r2SCAN predicts that LuSbS [I4/mmm, #139] has an elastic stiffness coefficient c33 of 171.8 GPa, an elastic stiffness coefficient c44 of 30.46 GPa, an isotropic Poisson ratio (VRH) of 0.296, a speed of sound (longitudinal, polycrystalline) of 4.085 km s⁻¹, an isotropic aggregate VS of 2.198 km s⁻¹ and a θD from the mean sound velocity of 256.7 K.
PBEsol predicts that TiNbGaC [P63mc, #186] has an elastic stiffness coefficient c33 of 282.9 GPa, an elastic stiffness coefficient c44 of 129.6 GPa, an isotropic Poisson ratio (VRH) of 0.233, a speed of sound (longitudinal, polycrystalline) of 6.945 km s⁻¹, an isotropic aggregate VS of 4.099 km s⁻¹ and a θD from the mean sound velocity of 565.3 K.
PBEsol gives Sc3Ni2Cd [P4/mmm, #123] an elastic stiffness coefficient c33 of 117.0 GPa, an elastic stiffness coefficient c44 of 55.36 GPa, an isotropic Poisson ratio (VRH) of 0.310, a speed of sound (longitudinal, polycrystalline) of 5.111 km s⁻¹, an isotropic aggregate VS of 2.683 km s⁻¹ and a θD from the mean sound velocity of 346.4 K.
PBEsol predicts that K2SCl4 [I4/mmm, #139] has an elastic stiffness coefficient c33 of 23.63 GPa, an elastic stiffness coefficient c44 of 6.47 GPa, an isotropic Poisson ratio (VRH) of 0.259, a speed of sound (longitudinal, polycrystalline) of 3.333 km s⁻¹, an isotropic aggregate VS of 1.902 km s⁻¹ and a θD from the mean sound velocity of 205.5 K.
HSE06 predicts that Sr2NiCuSb2 [P-6m2, #187] has an elastic stiffness coefficient c33 of 77.45 GPa, an elastic stiffness coefficient c44 of 29.51 GPa, an isotropic Poisson ratio (VRH) of 0.278, a speed of sound (longitudinal, polycrystalline) of 4.011 km s⁻¹, an isotropic aggregate VS of 2.223 km s⁻¹ and a θD from the mean sound velocity of 249.3 K.
rVV10 predicts that HfSnSe2Te2 [P3m1, #156] has an elastic stiffness coefficient c33 of 33.89 GPa, an elastic stiffness coefficient c44 of 6.41 GPa and an isotropic Poisson ratio (VRH) of 0.317.
PBEsol predicts that Cs2MgTiTe4 [I-42m, #121] has an elastic stiffness coefficient c33 of 48.58 GPa, an elastic stiffness coefficient c44 of 9.39 GPa, an isotropic Poisson ratio (VRH) of 0.274, a speed of sound (longitudinal, polycrystalline) of 2.535 km s⁻¹, an isotropic aggregate VS of 1.413 km s⁻¹ and a θD from the mean sound velocity of 140.9 K.
HISS gives Ti4Al3 [P6/mmm] an elastic stiffness coefficient c33 of 229.9 GPa, an elastic stiffness coefficient c44 of 112.2 GPa, an isotropic Poisson ratio (VRH) of 0.163, a speed of sound (longitudinal, polycrystalline) of 8.287 km s⁻¹, an isotropic aggregate VS of 5.259 km s⁻¹ and a θD from the mean sound velocity of 684.6 K.
N12 predicts that KInO2 [P63/mmc, #194] has an elastic stiffness coefficient c33 of 167.2 GPa, an elastic stiffness coefficient c44 of 34.98 GPa, an isotropic Poisson ratio (VRH) of 0.280, a speed of sound (longitudinal, polycrystalline) of 5.481 km s⁻¹, an isotropic aggregate VS of 3.030 km s⁻¹ and a θD from the mean sound velocity of 413.6 K.
PBEsol predicts that Ga4P2AsSb [P-42m, #111] has an elastic stiffness coefficient c33 of 111.4 GPa, an elastic stiffness coefficient c44 of 53.34 GPa, an isotropic Poisson ratio (VRH) of 0.247, a Vickers hardness HV from an empirical formula of 6.500 GPa, a speed of sound (longitudinal, polycrystalline) of 5.103 km s⁻¹ and an isotropic aggregate VS of 2.959 km s⁻¹.
PBEsol gives CdZn3O4 [R-3m, #166] an elastic stiffness coefficient c33 of 278.3 GPa, an elastic stiffness coefficient c44 of 58.09 GPa, an isotropic Poisson ratio (VRH) of 0.345, a speed of sound (longitudinal, polycrystalline) of 5.892 km s⁻¹, an isotropic aggregate VS of 2.864 km s⁻¹ and a θD from the mean sound velocity of 437.1 K.
HSE06 gives InAlBSb3 [P3m1, #156] an elastic stiffness coefficient c33 of 141.1 GPa, an elastic stiffness coefficient c44 of 29.69 GPa, an isotropic Poisson ratio (VRH) of 0.264, a Vickers hardness HV from an empirical formula of 4.884 GPa, a speed of sound (longitudinal, polycrystalline) of 4.375 km s⁻¹ and an isotropic aggregate VS of 2.478 km s⁻¹.
PBEsol gives BaNiSnGe2 [I4mm, #107] an elastic stiffness coefficient c33 of 121.1 GPa, an elastic stiffness coefficient c44 of 46.53 GPa, a free-carrier plasma energy averaged over all directions of 4.729 eV, an in-plane Drude plasma frequency of 5.103 eV, a c-axis Drude plasma frequency of 3.874 eV and a ρ0λ averaged over transport directions of 15.94 10⁻¹⁶ Ω m².
PBEsol gives Na2InAlS4 [I-4, #82] an elastic stiffness coefficient c33 of 26.68 GPa, an elastic stiffness coefficient c44 of 18.82 GPa, a maximum phonon frequency at Γ (simulation cell) of 441.6 1/cm, an isotropic Poisson ratio (VRH) of 0.349, a speed of sound (longitudinal, polycrystalline) of 4.125 km s⁻¹ and an isotropic aggregate VS of 1.987 km s⁻¹.
HSE06 predicts that Hf2TiRh9 [P-3m1, #164] has an elastic stiffness coefficient c33 of 483.2 GPa, an elastic stiffness coefficient c44 of 125.4 GPa, an isotropic Poisson ratio (VRH) of 0.262, a speed of sound (longitudinal, polycrystalline) of 5.875 km s⁻¹, an isotropic aggregate VS of 3.337 km s⁻¹ and a θD from the mean sound velocity of 452.9 K.
PBEsol predicts that Ba2AuAs [R-3m, #166] has an elastic stiffness coefficient c33 of 26.96 GPa, an elastic stiffness coefficient c44 of 22.69 GPa, an isotropic Poisson ratio (VRH) of 0.291, a speed of sound (longitudinal, polycrystalline) of 2.696 km s⁻¹, an isotropic aggregate VS of 1.463 km s⁻¹ and a θD from the mean sound velocity of 147.5 K.
PBEsol predicts that NaLiHfF6 [P312, #149] has an elastic stiffness coefficient c33 of 91.65 GPa, an elastic stiffness coefficient c44 of 33.53 GPa, an isotropic Poisson ratio (VRH) of 0.272, a speed of sound (longitudinal, polycrystalline) of 4.246 km s⁻¹, an isotropic aggregate VS of 2.376 km s⁻¹ and a θD from the mean sound velocity of 339.8 K.
PBEsol predicts that V6CN2 [P312] has an elastic stiffness coefficient c33 of 486.7 GPa, an elastic stiffness coefficient c44 of 158.9 GPa, an isotropic Poisson ratio (VRH) of 0.269, a speed of sound (longitudinal, polycrystalline) of 8.885 km s⁻¹, an isotropic aggregate VS of 4.995 km s⁻¹ and a θD from the mean sound velocity of 760.9 K.
PBEsol predicts that TiCuAu [I4mm] has an elastic stiffness coefficient c33 of 288.5 GPa, an elastic stiffness coefficient c44 of 81.77 GPa and a maximum spin magnetic moment on a single atom of 0.229 μ_B.
PBEsol predicts that Ti5HfCN5 [P3m1] has an elastic stiffness coefficient c33 of 508.8 GPa, an elastic stiffness coefficient c44 of 221.3 GPa, an isotropic Poisson ratio (VRH) of 0.224, a speed of sound (longitudinal, polycrystalline) of 8.776 km s⁻¹, an isotropic aggregate VS of 5.236 km s⁻¹ and a θD from the mean sound velocity of 807.4 K.
HSE06 gives Rb4SSe [P4/mmm, #123] an elastic stiffness coefficient c33 of 28.51 GPa, an elastic stiffness coefficient c44 of 6.43 GPa, an isotropic Poisson ratio (VRH) of 0.294, a speed of sound (longitudinal, polycrystalline) of 2.921 km s⁻¹, an isotropic aggregate VS of 1.577 km s⁻¹ and a θD from the mean sound velocity of 151.4 K.
PBEsol predicts that Ba5In [P4/mmm, #123] has an elastic stiffness coefficient c33 of 12.00 GPa, an elastic stiffness coefficient c44 of 9.32 GPa, an isotropic Poisson ratio (VRH) of 0.228, a speed of sound (longitudinal, polycrystalline) of 2.124 km s⁻¹, an isotropic aggregate VS of 1.261 km s⁻¹ and a θD from the mean sound velocity of 112.1 K.
PBEsol predicts that RuCu4 [I4/mmm, #139] has an elastic stiffness coefficient c33 of 226.8 GPa, an elastic stiffness coefficient c44 of 105.4 GPa, a free-carrier plasma energy averaged over all directions of 6.344 eV, an in-plane Drude plasma frequency of 7.034 eV, a c-axis Drude plasma frequency of 4.668 eV and a ρ0λ averaged over transport directions of 7.141 10⁻¹⁶ Ω m².
PBEsol predicts that Hf2Nb2Zn [I4/mmm, #139] has an elastic stiffness coefficient c33 of 174.3 GPa, an elastic stiffness coefficient c44 of 59.31 GPa, a free-carrier plasma energy averaged over all directions of 5.227 eV, an in-plane Drude plasma frequency of 5.940 eV, a c-axis Drude plasma frequency of 3.375 eV and a ρ0λ averaged over transport directions of 7.870 10⁻¹⁶ Ω m².